First-principles data

With PBEsol, we obtain for Ta6Al7 (R-3m) (uniaxial strain ε = -3% along [11-20]) an average DOS within approximately ±0.4 eV of the Fermi level of 0.578 states/eV per atom, a strain energy per atom of 12.79 meV/atom and a uniaxial stress (tension positive) of -8.869 GPa.